Calculated properties

Crystal  Symmetry  Case  Functional  Remark  Result
K₄Ag₂SbBi  Amm2, orthorhombic  -  BEEF-vdW  -  hole eff. mass (directional harmonic avg.) 1.398 m_0
Ag₃InP₂O₈  C2/m, monoclinic  -  DFT (PBEsol)  -  ΔEf -1.52 eV atom⁻¹
ZrSeTe  Cm, monoclinic  Sb_{Te} center (site 1 of 4), 1 in 12  DFT-LDA  doubtful: it includes the strain energy of another functional's geometry  substitutional energy 1.33 eV
CaZnPH  P6₃mc, hexagonal  (11-20) facet, 4.0 Å film  r2SCAN meta-GGA  -  surface energy 0.74 J m-2
rock-salt SrO  Fm-3m  As substituting for O, 1 in 16  r2SCAN meta-GGA  -  maximum spin magnetic moment on a single atom 0.331 μ_B
GdAl₃C₃  P6₃/mmc, hexagonal  Vac_{Al} (q = 0) center (3-fold site), 42-atom cell  HSE06 hybrid DFT  -  electronic DOS in a window of about ±0.4 eV centered on the Fermi energy 0.107 states/eV per atom; near-EF spin polarization 53.46 %; net spin magnetization integrated over the cell 39.06 μ_B; maximum spin magnetic moment on a single atom 6.989 μ_B
AgInBi  Immm, orthorhombic  (100) facet, 4.2 Å film  HSE06 hybrid DFT  -  electronic DOS in a window of about ±0.2 eV centered on the Fermi energy 0.394 states/eV per atom
MgMnHfSe₄  Imma, orthorhombic  In_{Mn} center, 1 in 4  r²SCAN+rVV10  doubtful: the moment doesn't fit the electron count, so bands are partly filled on this k-mesh  net spin magnetization integrated over the cell 4.914 μ_B; maximum spin magnetic moment on a single atom 4.504 μ_B
4Hb-TaS2  P63/mmc  N substituting for S (site 1 of 2), 1 in 24  rVV10  -  substitutional energy 0.65 eV
Ag₂Cu₂Al₃  R3m, rhombohedral  Pd_{Cu} center (next to 6 Al and 6 Cu), 1 in 8  TM  -  electronic DOS in a window of about ±0.4 eV centered on the Fermi energy 0.294 states/eV per atom
MnCl2Br2  P-1  neutral Cl vacancy, 30-atom cell  GAM  -  theoretical HOMO-LUMO energy gap ΔEHL 0.041 eV
Y₄Ni₃Ga  Pmm2, orthorhombic  -  PET-OMat-S (machine-learned potential)  -  bulk modulus K 71 GPa
CdSnHg₂Se₄  Pmn2₁, orthorhombic  -  HSE06 hybrid DFT  -  ΔEf -0.36 eV atom⁻¹
Ti₄AlSb  C2/m, monoclinic  (110) facet, 13.6 Å film  vdW-DF2  -  electronic DOS in a window of about ±0.2 eV centered on the Fermi energy 1.238 states/eV per atom
CoCu6Al  R-3m  Mn substituting for Co, 1 in 4  r2SCAN meta-GGA  -  electronic DOS in a window of about ±0.4 eV centered on the Fermi energy 0.336 states/eV per atom; near-EF spin polarization -14.55 %; net spin magnetization integrated over the cell 9.764 μ_B; maximum spin magnetic moment on a single atom 3.940 μ_B
ordered Cs₂PdTe₁.₅Se₀.₅  Pm, monoclinic  -  DFT (PBEsol)  -  volume 35.2 Å3/atom
ZnIn2SnAs4  I-42m  Cd substituting for Zn, 1 in 4  DFT (PBEsol)  -  substitutional energy 0.26 eV
ScZrCu₄Ga₂  P-6m2, hexagonal  (11-20) facet, 10.4 Å film  HSE06 hybrid DFT  -  electronic DOS in a window of about ±0.2 eV centered on the Fermi energy 0.497 states/eV per atom
Sc₂AsO  R-3m, rhombohedral  Cl_{O} center, 25% Cl  HISS  -  electronic DOS in a window of about ±0.4 eV centered on the Fermi energy 0.296 states/eV per atom
YScAgCu  P4mm, tetragonal  Pd_{Cu} center, 1 in 8  HSE06 hybrid DFT  -  electronic DOS in a window of about ±0.4 eV centered on the Fermi energy 0.588 states/eV per atom
ScNiPt₄  Cmmm, orthorhombic  -  MACE-MPA-0 (machine-learned potential)  -  volume 16.8 Å3/atom
Ta₃Ag₂  I4/mmm, tetragonal  (110) facet, 7.1 Å film  DFT (PBEsol)  -  surface energy 2.10 J m-2
WSnS4  -  sheet  r2SCAN meta-GGA  doubtful  electronic DOS in a window of about ±0.4 eV centered on the Fermi energy 0.355 states/eV per atom
NdPtIn  P-62m, hexagonal  (10-10) facet, 6.5 Å film  DFT (PBEsol)  -  total magnetic moment per atom 1.24 μB/atom